Simulation summary

We ran PBEsol on BaMg2Ge2 [I4/mmm] (r2SCAN structure) and found that its average carrier speed at the Fermi level is 5.05 ×10⁵ m/s.